Computed values

crystal; space group; system; theory; result
La2Ni2Ga3Al; #38; -1.5% equibiaxial strain in (010); r2SCAN+rVV10; "N(E) within ~0.2 eV of E_F 0.606 states/eV per atom; energy difference ΔE with respect to the unstrained lattice 6.077 meV per atom; mean in-plane stress σ_∥ (positive = tensile) -3.222 GPa"
beta-magnesium arsenide; -; -1% equibiaxial strain in (10-10); PBEsol; "hole conductivity effective mass (directional harmonic mean) 0.169 mₑ; energy difference ΔE with respect to the unstrained lattice 1.224 meV per atom; mean in-plane stress σ_∥ (positive = tensile) -0.924 GPa"